With GFN1-xTB (tight binding), we obtain for ordered Sn0.25Si0.25Ge0.5 (No. 115) (-3% uniaxial strain along [100], other dimensions held) a frequency of the lowest Γ-point optical mode (negative values denote imaginary frequencies) of 37.28 cm-1.
With r2SCAN, we obtain for LaIrSi3 (No. 107) (-2% biaxial strain in the (001) plane) a frequency of the lowest Γ-point optical mode (negative values denote imaginary frequencies) of 120.3 cm-1.
With PET-OMAD-S (machine-learned potential), we obtain for ordered Ge0.75Si0.25 (No. 164) a frequency of the lowest Γ-point optical mode (negative values denote imaginary frequencies) of 51.48 cm-1.
With SevenNet-l3i5 (machine-learned potential), we obtain for Zr2Au3In3 (Amm2) a frequency of the lowest Γ-point optical mode (negative values denote imaginary frequencies) of 17.55 cm-1.
With LDA, we obtain for Be2SbI (No. 156) (remark: doubtful) a frequency of the lowest Γ-point optical mode (negative values denote imaginary frequencies) of 40.86 cm-1.
Calculations on ordered MgHf0.5Zr0.5O3 (No. 123) with PBEsol yield a frequency of the lowest Γ-point optical mode (negative values denote imaginary frequencies) of -255.2 cm-1.
Calculations on TiSi2O6 (No. 21) (at 4 GPa) with MACE-MPA-0 (machine-learned potential) yield a frequency of the lowest Γ-point optical mode (negative values denote imaginary frequencies) of -103.8 cm-1.
Calculations on a free-standing 2D crystal of MnBi2Se4 with PBEsol yield a frequency of the lowest Γ-point optical mode (negative values denote imaginary frequencies) of 29.08 cm-1.
With PET-OMat-S (machine-learned potential), we obtain for RuCuAl (No. 216) a frequency of the lowest Γ-point optical mode (negative values denote imaginary frequencies) of 174.0 cm-1.
With PBEsol, we obtain for In3BP2As2 (Pmm2) a frequency of the lowest Γ-point optical mode (negative values denote imaginary frequencies) of 48.94 cm-1.
With PBEsol, we obtain for calcium diiodide (No. 58) (remark: doubtful) a frequency of the lowest Γ-point optical mode (negative values denote imaginary frequencies) of 33.25 cm-1.
Calculations on hexagonal close-packed aluminium with RPBE yield a frequency of the lowest Γ-point optical mode (negative values denote imaginary frequencies) of 132.4 cm-1.
With PBE, we obtain for ordered AlP0.5As0.5 (No. 160) a frequency of the lowest Γ-point optical mode (negative values denote imaginary frequencies) of 90.36 cm-1.
With PBE, we obtain for t-zirconium oxide (at 5 GPa) a frequency of the lowest Γ-point optical mode (negative values denote imaginary frequencies) of 121.0 cm-1.
With PET-MAD-S 1.6 (machine-learned potential), we obtain for wurtzite CdSe (P63mc) (+1.6% biaxial strain in the (0001) plane) a frequency of the lowest Γ-point optical mode (negative values denote imaginary frequencies) of 35.91 cm-1.
Calculations on RuNi2Si6 (Immm) with PET-OMat-S (machine-learned potential) yield a frequency of the lowest Γ-point optical mode (negative values denote imaginary frequencies) of 109.5 cm-1.
Calculations on Al3As2Sb (No. 156) with PET-OMat-S (machine-learned potential) yield a frequency of the lowest Γ-point optical mode (negative values denote imaginary frequencies) of 51.03 cm-1.
With PBE+D3, we obtain for 1T-stannic selenide (+1.5% uniaxial strain along [11-20], other dimensions held) a frequency of the lowest Γ-point optical mode (negative values denote imaginary frequencies) of 118.3 cm-1.
With MACE-MPA-0 (machine-learned potential), we obtain for gold dioxide (No. 227) a frequency of the lowest Γ-point optical mode (negative values denote imaginary frequencies) of 103.8 cm-1.
Calculations on YSc2AlN4 (No. 119) with PET-OMat-S (machine-learned potential) yield a frequency of the lowest Γ-point optical mode (negative values denote imaginary frequencies) of -211.1 cm-1.
With PET-OMAD-S (machine-learned potential), we obtain for Hf3Sn3N8 (No. 174) a frequency of the lowest Γ-point optical mode (negative values denote imaginary frequencies) of -219.1 cm-1.
With PBEsol, we obtain for TiMoCN (No. 156) a frequency of the lowest Γ-point optical mode (negative values denote imaginary frequencies) of 192.8 cm-1.
Calculations on BaCaMgTeO6 (No. 216) with PBEsol yield a frequency of the lowest Γ-point optical mode (negative values denote imaginary frequencies) of -152.5 cm-1, an ε∞ (isotropic average) of 3.916, an orientationally averaged refractive index in the long-wavelength limit of 1.979 and an extraordinary minus ordinary refractive index of 0.000.
Calculations on cubic diamond (carbon) (+2% biaxial strain in the (001) plane) with CHGNet 0.3.0 (machine-learned potential) yield a frequency of the lowest Γ-point optical mode (negative values denote imaginary frequencies) of 1049 cm-1.
With GFN1-xTB (tight binding), we obtain for ordered Sn0.5Ge0.5C7 (No. 115) a frequency of the lowest Γ-point optical mode (negative values denote imaginary frequencies) of 189.4 cm-1.
With PET-OMat-S (machine-learned potential), we obtain for Ta2RuCu (No. 99) a frequency of the lowest Γ-point optical mode (negative values denote imaginary frequencies) of 126.6 cm-1.
With PBE, we obtain for HgZn3S2Se2 (P3m1) a frequency of the lowest Γ-point optical mode (negative values denote imaginary frequencies) of 23.36 cm-1.
Calculations on 4H-carborundum (+2.4% biaxial strain in the (0001) plane, other dimensions held) with EDIP (force field) yield a frequency of the lowest Γ-point optical mode (negative values denote imaginary frequencies) of 197.6 cm-1.
Calculations on ordered AlP0.25As0.75 (No. 160) with PET-OMat-S+D3(BJ) (machine-learned potential) yield a frequency of the lowest Γ-point optical mode (negative values denote imaginary frequencies) of 57.35 cm-1.
With MACE-MPA-0 (machine-learned potential), we obtain for LuAlTa2O8 (P2) a frequency of the lowest Γ-point optical mode (negative values denote imaginary frequencies) of 84.63 cm-1.
With r2SCAN, we obtain for Ca6SnBiN2 (No. 225) a frequency of the lowest Γ-point optical mode (negative values denote imaginary frequencies) of 83.92 cm-1.
With PET-OMat-S (machine-learned potential), we obtain for CrMnO4 (No. 65) a frequency of the lowest Γ-point optical mode (negative values denote imaginary frequencies) of 76.85 cm-1.